When tetragonal (P42/nmc) HfO2 with C on 6.25% of the cation sites (stress-free, one quasi-random Hf30C2O64 cell) is calculated with r²SCAN+rVV10 (remark: the tetragonal cell is distorted, and is tetragonal only on average), the mean Bader charge of C is 2.36 e, the mean Bader charge of Hf is 2.73 e and the mean Bader charge of O is -1.36 e.
When amorphous W2C (without spin) is calculated with DFT-r2SCAN (remark: a learned potential made the glass), the mean Bader charge of C is -1.60 e and the mean Bader charge of W is 0.80 e.
When the polar Pca2₁ phase of Hf0.5Zr0.5O2 with 6.25 cat.% C (stress-free, one quasi-random Hf15Zr15C2O64 cell) is calculated with r²SCAN+rVV10, the mean Bader charge of C is 2.36 e, the mean Bader charge of Hf is 2.73 e, the mean Bader charge of Zr is 2.69 e and the mean Bader charge of O is -1.34 e.
We ran r²SCAN+rVV10 on monoclinic P21/c ZrO2 doped with 6.25% C on the cation sites (stress-free, one quasi-random Zr30C2O64 cell) and found that its mean Bader charge of C is 2.39 e, its mean Bader charge of Zr is 2.68 e and its mean Bader charge of O is -1.33 e.